First-principles data

| Formula | Symmetry | System | Method | Remark | Result |
|---|---|---|---|---|---|
| Ag₂CdSnSe₂S₂ | Fmm2, orthorhombic | lithium incorporated on the cadmium sublattice (Li_Cd), at the defect's most favorable μ limit | r2SCAN+rVV10 with HSE06 band edges | - | defect formation energy E^f for a mid-gap Fermi level 0.40 eV |
| SrRuO3 | Pnma | dilute Cu solute | r2SCAN meta-GGA | it replaces Ru | solution energy at the solubility limit -0.31 eV; volume change ΔV 1.6 Å³ per solute atom; impurity magnetic moment 0.5 μB |